atomic Cl adsorbed on Co/Si-terminated CoSi(100) precovered with 3.4 CO per nm², 1.17 nm² cell
functional: rev-vdW-DF2
shortest adsorbate-to-substrate Cl–Si bond distance: 2.21 Å
shortest adsorbate-to-substrate Cl–Co bond distance: 2.42 Å

adsorbed atomic Cl on Si-terminated, (112)-oriented tetragonal MoSi₂ predosed with F to a coverage of 16.9 × 10¹⁴ atoms/cm², in-plane cell area 1.24 nm²
functional: rev-vdW-DF2
remark: the surface itself rearranges; the layer rearranges into a higher form than its reference, and a lower one may exist; the layer has a lower arrangement that the search missed; may include a further rebuilding of the surface
shortest adsorbate-to-substrate Cl–Si bond distance: 2.06 Å